| Formula | Case | Theory | Remark | min. Ga-C bond distance [Å] | max. Ga-C bond distance [Å] |
|---|---|---|---|---|---|
| hydroxylated α-Al₂O₃(0001) (15.3 bridging OH/nm²) | Ga atom (in C4H10Ga; bonded to 2 C, and to 2 O of the surface) of the adsorbed product of the step O-H* + GaEt3 → O-GaEt2* + C2H6, adsorption density 0.73 nm⁻² | r2SCAN+rVV10 | the product may have lower forms | 1.98 | 2.02 |